Simulation summary

| Crystal | Space group | System | Method | Remark | Result |
|---|---|---|---|---|---|
| In3Se4 | C2/m | (110) surface, 11.4 Å film | HISS | doubtful: it includes the strain energy of another functional's geometry | surface energy γ 0.2 J m⁻² |
| AlPd14Nb | P4/mmm | - | HSE06 | - | density of states N(E) averaged over approximately EF ± 0.4 eV 0.612 states/eV per atom |
| BiSnBa2O6 | Fm-3m | Pb-on-Bi substitution, sublattice concentration 1/4 | HSE06 | - | substitutional energy 0.1 eV |
| CdPb2S2Se | I4/mmm | Al-on-Pb substitution, sublattice concentration 1/10 | HSEsol | - | density of states N(E) averaged over approximately EF ± 0.4 eV 0.163 states/eV per atom |